HSE06 run on MgLu3O (Pmmm) finished: Debye temperature from elastic constants = 249.8 K
PET-OMat-S (machine-learned potential) run on ordered Mg0.5Hg0.5S (P-4m2), at a pressure of 2 GPa finished: volume = 24 Å³/atom